crystal, symmetry, system, theory, remark, result
Pd3K2Te4, "Fmmm, No. 69", -, mTASK, -, reciprocal of the direction-averaged inverse hole effective mass 0.707 m₀
bismuth disulfide, "C2/m, No. 12", -, HSE06+D3, -, atomic volume 24.1 Å3/atom
BiScSr2O6, "P2_1/c, No. 14", "(0 1 0) slab, 5.8-Å-thick slab", r2SCAN+D3(BJ)-ATM, -, electron affinity 3.50 eV
Mn4SnO8, C2/m, "S substituting for O (site 2 of 3), 1 in 16", PBEsol+DMFT, not the ground state, highest long-lived on-site d-electron moment in the paramagnetic (PM) phase 3.949 μB; max. instantaneous d moment 4.040 μB